1. tetragonal MgTl2SiS4 in I-42m: DFT-r2SCAN electron eff. mass (ab plane) 0.61 m_0, electron effective mass along c 0.16 m_0
2. monoclinic TiSc2Te4 in C2/m: r2SCAN+rVV10 dE_g/dP -65.5 meV/GPa, computed hydrostatic deformation potential of the gap (dE_g/dlnV) 3.20 eV, computed slope of the minimum direct gap vs. ln(V/V_0) 1.90 eV, logarithmic volume derivative of the magnetic moment 0.81, B 48.8 GPa
3. Aurivillius-phase Nb2Bi2PbO9 in Cmc2_1: DFT-r2SCAN first-neighbor distance r(Nb–O) 1.87 angstrom, first-neighbor distance r(Bi–O) 2.16 angstrom, first-neighbor distance r(Pb–O) 2.44 angstrom
4. NaPdUS3 in Cmcm: DFT-r2SCAN net magnetization 0.00 μ_B/atom
5. orthorhombic BiNiAs in Pmn2_1: DFT-r2SCAN V_zz(Ni) 0.76 ×10²¹ V/m², nickel electric field gradient (EFG) asymmetry parameter 0.62, magnitude of the Ni quadrupole coupling constant 2.96 MHz, frequency of the uppermost Ni NQR line 1.57 MHz, V_zz(Bi) 22.8 ×10²¹ V/m², bismuth electric field gradient (EFG) asymmetry parameter 0.54
6. trigonal ZrCs2As2O6 in P-3m1: DFT-r2SCAN As 4p orbital occupancy per atom 1.8, occupied As 4p band center relative to the valence band maximum -3.89 eV, O 2p orbital occupancy per atom 5.0, occupied O 2p band center relative to the valence band maximum -3.00 eV
7. monoclinic Na5SiP3 in P2_1/c: r2SCAN shifted to the HSE06 gap refractive index in the long-wavelength limit 2.54, ion-clamped dielectric constant 6.43, real refractive index (589 nm) 2.90, birefringence Δn at long wavelengths 0.071, optical birefringence at 589 nm 0.194, photon energy at which the direct absorption coefficient reaches 1 μm⁻¹ 2.18 eV
8. Li2TcBr6 in R-3: r2SCAN+rVV10 valence-band separation E_v1 − E_v2 within the VBM spin channel 0.02 eV
9. orthorhombic RuSbAs in Pmn2_1: DFT-r2SCAN ΔE_f -0.34 eV per atom
10. Ca2PtCuAl4 in Amm2: DFT-r2SCAN mean atoms-in-molecules (AIM) charge on Ca 1.36 e, mean atoms-in-molecules (AIM) charge on Pt -3.89 e, mean atoms-in-molecules (AIM) charge on Cu -2.44 e, mean atoms-in-molecules (AIM) charge on Al 0.90 e
11. rhombohedral CrBiO3 in R3c: r2SCAN+U site-averaged Cr spin moment (incl. induced contributions) 3 μ_B
12. hexagonal Mn6MgSi6 in P6/mmm: DFT-r2SCAN Mn 3d orbital occupancy per atom 6.0, band center ε_3d − E_F of occupied Mn states -2.05 eV, Si 3p orbital occupancy per atom 3.0, band center ε_3p − E_F of occupied Si states -3.68 eV
13. monoclinic C15H14BrN in Cc: r2SCAN+rVV10 C 2p orbital occupancy per atom 2.8, occupied C 2p band center relative to the valence band maximum -4.85 eV, H 1s orbital occupancy per atom 0.7, occupied H 1s band center relative to the valence band maximum -5.46 eV, N 2p orbital occupancy per atom 3.5, occupied N 2p band center relative to the valence band maximum -3.60 eV
14. monoclinic MoGeAs in C2/m: DFT-r2SCAN 4d-projected local density of states at the Fermi level per eV per molybdenum atom 0.25, 4s-projected local density of states at the Fermi level per eV per germanium atom 0.007, 4p-projected local density of states at the Fermi level per eV per germanium atom 0.038, 4s-projected local density of states at the Fermi level per eV per arsenic atom 0.006, 4p-projected local density of states at the Fermi level per eV per arsenic atom 0.023
15. Sr2ZnIrO6 in I4/m: r2SCAN shifted to the HSE06 gap refractive index in the long-wavelength limit 2.50, ion-clamped dielectric constant 6.23, real refractive index (589 nm) 3.02, birefringence Δn at long wavelengths 0.057, optical birefringence at 589 nm 0.202, photon energy at which the direct absorption coefficient reaches 1 μm⁻¹ 2.16 eV
16. orthorhombic Nb2HfAs in Cmcm: DFT-r2SCAN elastic shear modulus 86.9 GPa, modulus of elasticity in tension 223 GPa, Poisson's ratio 0.28, density 9.94 g/cm3, B 169 GPa, universal anisotropy index (5G_V/G_R + K_V/K_R − 6) 0.08